Calculated properties

compound; space group; system; theory; result
Sc3AlAsS3; Immm; -; PET-OMAD-S (machine-learned potential); V/N 18 Å^3/atom
TiTaWAl; P4mm, #99; -; BEEF-vdW; V/N 17 Å^3/atom
CsAgPo; P4/nmm, #129; +1% (001) biaxial strain; PET-MAD-S 1.6 (machine-learned potential); V/N 38 Å^3/atom
Mo2PtB2; Immm, #71; same cell size and shape as Mo2CoB2; r2SCAN; "DOS near E_F (about ±0.2 eV) 0.355 states/eV per atom; direction-averaged Drude plasma frequency 4.863 eV; ρ_0λ averaged over transport directions 10.87 10⁻¹⁶ Ω m²"
MgTaIr2; P4/mmm, #123; -; TPSS; V/N 16 Å^3/atom
Sc6Ag4AlIn; I4/mmm, #139; same cell size and shape as Sc6Cu4AlIn; r²SCAN+rVV10; DOS near E_F (about ±0.4 eV) 0.687 states/eV per atom
CoGeN2; P63/mmc; -; r2SCAN; DOS near E_F (about ±0.2 eV) 0.689 states/eV per atom
AlB5P5As; Pm, #6; -; LDA; DOS near E_F (about ±0.4 eV) 0.094 states/eV per atom